Simulation summary

Task: estimate the PBEsol result for interstitial C at the Σ5 (310)[001] symmetric tilt grain boundary in bcc Mo (GB doped with 1 C per 0.31 nm², tension along z (GB normal) at 0 K, ε_xx = ε_yy = 0, 52-site bicrystal, min. width 5.2 Å, inter-GB distance 13 Å, ε_zz referred to the undoped bicrystal length, σ_zz > 0 for tension) (remark: not fully relaxed).
Answer: normal stress under 18% tensile strain 22.9 GPa and normal stress under 21% tensile strain 23.1 GPa

Task: estimate the r2SCAN result for interstitial B at the Σ5 (310)[001] symmetric tilt grain boundary in CsCl-type NiAl (GB doped with 1 B per 0.52 nm², tension along z (GB normal) at 0 K, ε_xx = ε_yy = 0, 112-site bicrystal, min. width 5.7 Å, inter-GB distance 13 Å, ε_zz referred to the undoped bicrystal length, σ_zz > 0 for tension).
Answer: normal stress under 18% tensile strain 23.4 GPa

Q: What does PBEsol give for a perfect crystal of fluorite CoSi2 (T = 0 K, pulled ⊥ (111), fixed transverse lattice, no shear, minimal cell (no slip possible), σ > 0 in tension) (remark: not fully relaxed)?
A: The normal stress under 33% tensile strain is 18.8 GPa.

Task: estimate the RPBE result for the fcc Cu Σ5(310)[001] symmetric tilt grain boundary with substitutional Ag (GB doped with 1 Ag per 0.20 nm², tension along z (GB normal) at 0 K, ε_xx = ε_yy = 0, 40-site bicrystal, min. width 3.6 Å, inter-GB distance 12 Å, ε_zz referred to the undoped bicrystal length, σ_zz > 0 for tension) (remark: not fully relaxed).
Answer: normal stress under 18% tensile strain 8.7 GPa

Task: estimate the PBEsol result for interstitial P at the Σ7 (321)[-111] symmetric tilt grain boundary in bcc W (one P atom per 0.38 nm² of boundary, pulled along its normal at 0 K with the lateral lattice held, 60-site bicrystal 5.5 Å across at its narrowest with boundaries 13 Å apart, strain counted from the clean bicrystal's length, tension positive) (remark: not fully relaxed).
Answer: normal stress under 21% tensile strain 20.1 GPa and normal stress under 24% tensile strain 18.1 GPa

Q: What does PBEsol give for substitutional Cd solute at the (221)[1-10] Σ9 symmetric tilt grain boundary of fcc Al (GB doped with 1 Cd per 0.48 nm², tension along z (GB normal) at 0 K, ε_xx = ε_yy = 0, 80-site bicrystal, min. width 5.6 Å, inter-GB distance 14 Å, ε_zz referred to the undoped bicrystal length, σ_zz > 0 for tension)?
A: The normal stress under 18% tensile strain is 8.4 GPa, the normal stress under 19.5% tensile strain is 8.9 GPa, the normal stress under 20.25% tensile strain is 9.1 GPa and the normal stress under 21% tensile strain is 7.0 GPa.

Q: What does PBEsol give for the (10-13)/[1-210] STGB of close-packed hexagonal Ru (laterally clamped tension normal to the boundary at 0 K, bicrystal with 44 sites, least width 2.7 Å, boundary spacing 13 Å, 450 eV energy cutoff, clean bicrystal length as gauge length, tension counted positive)?
A: The normal stress under 12% tensile strain is 36.0 GPa.

Q: What does RPBE give for the Σ9 (221)[1-10] STGB in fcc Au (laterally clamped tension normal to the boundary at 0 K, bicrystal with 76 sites, least width 5.8 Å, boundary spacing 13 Å, 450 eV energy cutoff, clean bicrystal length as gauge length, tension counted positive)?
A: The normal stress under 0% tensile strain is 0.2 GPa, the normal stress under 3% tensile strain is 3.2 GPa, the normal stress under 6% tensile strain is 5.2 GPa, the normal stress under 9% tensile strain is 5.7 GPa and the normal stress under 12% tensile strain is 4.0 GPa.